DFT results

Ca6Se4S (C2) by HSE06 -> mean distance from S to its 6 nearest neighbours 2.888 Å, mean distance from Se to its 6 nearest neighbours 2.950 Å
PbMg4TeS2Se2 (Cm) by PBEsol -> mean distance from S to its 6 nearest neighbours 2.745 Å, mean distance from Te to its 6 nearest neighbours 3.002 Å
ordered PbSnTe0.5S0.5Se (Pm) by r2SCAN -> mean distance from S to its 6 nearest neighbours 3.090 Å, mean distance from Te to its 6 nearest neighbours 3.183 Å
ordered CaMg2Te1.5S1.5 (C2/m) by PBEsol -> mean distance from S to its 6 nearest neighbours 2.815 Å, mean distance from Te to its 6 nearest neighbours 2.944 Å